{"formula": "Pb3MgS4", "sg": "Pmn2_1, orthorhombic", "xc": "PET-MAD-S 1.6 (machine-learned potential)", "bulk modulus [GPa]": 48}
{"formula": "FeRhAl2", "sg": "P4/mmm, tetragonal", "xc": "HSE06", "computed band gap [eV]": 0.00}
{"formula": "Li3N", "sg": "P6/mmm", "case": "+2% biaxial strain in the (0001) plane", "measured": "unstrained Li3N (P6/mmm): refractive index 2.12 (at 589 nm, only one index listed)", "xc": "AM05", "remark": "doubtful", "mean electronic relative permittivity": 5.962, "long-wavelength refractive index (mean over directions)": 2.442}
{"formula": "Cu2AsCl", "sg": "P3m1, trigonal", "case": "at 1.5 GPa", "xc": "PBEsol", "volume [Å³ per atom]": 16.2}
{"formula": "Y2NiGa", "sg": "P4/mmm, tetragonal", "xc": "MACE-MPA-0 (machine-learned potential)", "bulk modulus [GPa]": 69}
{"formula": "H4Hg2N2BrCl", "sg": "Pmm2, orthorhombic", "case": "under biaxial strain of -1.2% in the (001) plane", "xc": "LAK", "hole mass (harmonic mean over directions) [m_e]": 0.860}
{"formula": "Sr3Ga2S6", "sg": "I4/mmm, tetragonal", "xc": "vdW-DF", "formation energy [eV per atom]": -1.62}
{"formula": "Ag2SiTe3", "sg": "Imm2, orthorhombic", "case": "uniaxial strain ∥ [100]: +1.5%", "xc": "HSE06", "computed band gap [eV]": 0.00}
{"formula": "ordered In2Si1.5Ge0.5O7", "sg": "R-3m, rhombohedral", "xc": "r²SCAN", "computed band gap [eV]": 2.45}
{"formula": "BiAs2SbSe2Te4", "sg": "Pm, monoclinic", "xc": "B3LYP", "computed smallest direct gap [eV]": 0.920}
{"formula": "K2Cd", "sg": "P6/mmm, hexagonal", "xc": "SCAN+rVV10", "remark": "doubtful: it includes the strain energy of another functional's geometry", "formation energy [eV per atom]": 0.10}
{"formula": "Mo3Se4", "sg": "R-3m, rhombohedral", "xc": "rVV10", "remark": "not the ground state", "magnetic moment [μB per atom]": 1.14}